DFT results

Task: estimate the HSE result for a tin–carbon defect pair (Sn<sub>In</sub>–C<sub>O</sub>) in bixbyite In<sub>2</sub>O<sub>3</sub> (charge 0, spin 1/2, on the In site with 6 O at a mean 2.18 Å, about C1 symmetry, nucleus: In with 5 O at 2.12 to 2.29 Å and 1 C at 2.40 Å, 2.4 Å from the atom with the most spin).
Answer: C<sub>Q</sub>(¹¹⁵In) 148 MHz, quadrupolar asymmetry parameter η<sub>Q</sub> 0.66, atomic spin population (Voronoi partitioning) 0.066 electrons, s contribution to the site's PAW-sphere spin magnetisation 0.018 electrons, atomic p spin population ρ<sub>p</sub> (PAW sphere) 0.029 electrons and N<sub>d</sub>↑ − N<sub>d</sub>↓ in the atom's PAW sphere 0.019 electrons

Task: estimate the transition-state theory on r2SCAN+rVV10 result for a single W atom adsorbed on Pt(111) at a biaxial strain of −1.5% (remark: not checked against measurements; the program warned about an electronic state; the prefactor is assumed, and may be tenfold off).
Answer: per-path rate constant for adatom exchange with a surface atom at 25 °C 0.0040 s⁻¹, per-path rate constant for adatom exchange with a surface atom at 100 °C 4.2 s⁻¹, per-path rate constant for adatom exchange with a surface atom at 250 °C 12000 s⁻¹ and per-path rate constant for adatom exchange with a surface atom at 400 °C 960000 s⁻¹

Task: estimate the r²SCAN result for the V_Sc–Br complex in Al-Sc compound Al<sub>3</sub>Sc in Pm-3m, #221 (nearest neighbors of Br: 12 Al).
Answer: Br Bader charge -1.15 e and QTAIM atomic basin volume of Br 22.3 Å^3

Q: What does LAK on r2SCAN geometries give for an O atom (bonded to 3 In at 2.08 to 2.15 Å) in a-InGaZnO (In:Ga:Zn = 3:2:1) (defect-free quenched configuration #6) (remark: such values missed their lab check; a learned potential made the glass)?
A: The ¹⁷O C_Q is 4.63 MHz.

Task: estimate the HISS result for an O vacancy with added F near the interface of amorphous HfO2 on amorphous SiO2 (2.7 Å into the amorphous HfO2 from interface 1) (remark: one site in one model; includes a wider rearrangement of the stack; a lower structure may be missing; not checked against measurements).
Answer: energy gain on capture of a free F atom (positive if bound), Fermi level at the a-HfO<sub>2</sub> valence band maximum 2.15 eV and E<sub>b</sub>(F) at E<sub>F</sub> = midgap of a-HfO<sub>2</sub> (vs. free F atom, E<sub>b</sub> > 0 means bound) 5.33 eV

Q: What does HSE give for an oxygen–iron defect pair (O<sub>N</sub>–Fe<sub>Ga</sub>) in wurtzite GaN (charge +1, spin 5/2, about Cs symmetry, nucleus: Ga with 4 N at 1.94 to 1.96 Å, 3.17 Å from the atom with the most spin, mean of 2 alike) (remark: the isotropic part lacks core polarization)?
A: The Fermi contact term for ⁶⁹Ga is 5.14 MHz and the axial hyperfine coupling constant b of ⁶⁹Ga (with A∥ = a + 2b) is 1.04 MHz.

Q: What does r2SCAN-D4/SMD//B3LYP-D4 give for Ge–O bond cleavage in Ge(OH)-OGeOH (a cluster model of GeO) by H<sub>2</sub>O<sub>2</sub> in aqueous solution with the reagent's O–O bond left intact (1 M etchant, 3 more waters treated explicitly, associative channel) (remark: this method missed its lab check)?
A: The complexation free energy at 25 °C (reactant complex minus separated reactants) is 22.5 kJ mol⁻¹, the free energy of intermediate 1 (adduct) at 25 °C with respect to the separated reactants is -17.4 kJ mol⁻¹, the G(TS2, 3 H transfers) − G(separated reactants) at 25 °C is 0.5 kJ mol⁻¹, the second-intermediate free energy referenced to the free reactants (adduct, 25 °C) is -1.3 kJ mol⁻¹ and the product-complex free energy at 25 °C, referenced to the free reactants is -11.7 kJ mol⁻¹.

Q: What does HSE06 (relaxed in HSE06) give for interstitial hydrogen in amorphous indium–gallium–tin–zinc oxide, In:Ga:Sn:Zn = 2:1:1:2 (number of atoms: 145, sample index: 1) (remark: a learned potential made the glass; the activation energy is too high, to judge by measurements on In-Ga-Zn oxides)?
A: The macroscopic migration barrier, highest saddle on the easiest long-range path minus deepest-site energy, q = +1 is 1.49 eV.

Q: What does rev-vdW-DF2//r2SCAN+rVV10 give for the reaction Si2Cl6(g) → Si2Cl5* + Cl* (dissociative adsorption) at the two atoms of one dimer (bare Ge and bare Ge) on otherwise H-terminated Ge(001)-(2×1) (periodic surface cell, 2.56 nm²) (remark: r2SCAN+rVV10 missed its lab check on barriers; a barrierless path may exist)?
A: The forward reaction barrier from the adsorbed state is 0.43 eV, the energy of the transition state above the separated reactants is -0.05 eV, the barrier for the reverse reaction is 1.54 eV and the overall energy barrier (largest rise from any state to a later one) is 0.43 eV.

Q: What does transition-state theory on r2SCAN+rVV10 with RPBE's prefactor give for a single Zn adatom at an A step (with a square microfacet) of Co(0001) (remark: this method missed its lab check on barriers; the prefactor is assumed, and may be tenfold off)?
A: The k<sub>ex</sub>,down per path (T = 25 °C) is 1600 s⁻¹, the k<sub>ex</sub>,down per path (T = 100 °C) is 96000 s⁻¹, the k<sub>ex</sub>,down per path (T = 250 °C) is 1e+07 s⁻¹ and the k<sub>ex</sub>,down per path (T = 400 °C) is 1.4e+08 s⁻¹.

Q: What does r²SCAN give for the Ni-Sn compound Ni<sub>3</sub>Sn<sub>4</sub> in C2/m, #12 (Ni3Sn4-type structure, axes b < c < a, β = 105°, in shear on (001) along [010], other stresses relaxed)?
A: The frequency of the softest non-translational phonon mode in a small supercell under 16.3% shear strain (negative values denote imaginary modes) is 1.73 THz.

Q: What does HSE06 on r2SCAN geometries give for an O atom (bonded to 2 In and 1 Ga; to 3 In and 1 Ga without the defect; 2.88 Å from the defect) at an O vacancy holding one H (charge -1; as H on metal; the missing O was bonded to 1 In and 2 Ga; nearest metals Ga at 1.7 Å, In at 2.0 Å, Ga at 3.0 Å, Ga at 3.5 Å and Ga at 3.5 Å) in amorphous InGaO_x (In/Ga = 1/1) (remark: such values missed their lab check; a learned potential made the glass; it may ionize in a larger cell; metals trap two of the electrons, and in HSE06 such forms are almost never as stable as charge +1; includes a lasting rearrangement of the glass)?
A: The ¹⁷O C_Q is 3.05 MHz.